Calculated properties

Within DFT-r2SCAN, a H interstitial paired with a H interstitial in cubic Sc2O3 (No. 206) (charge 0, C1 symmetry, local vibrational mode: the highest of 4, mainly a stretch of H-H) (remark: the structure may be metastable in r2SCAN) is found to have a single-mode anharmonic fundamental ν_01 of 4060 cm⁻¹, a ν_anh(0→2) of 7882 cm⁻¹, an anharmonic v = 0 → 1 transition wavenumber on deuteration of both H sites of 2921 cm⁻¹, an anharmonic H/D frequency ratio of 1.390 and a relative anharmonic shift from the harmonic wavenumber of -5.5 %.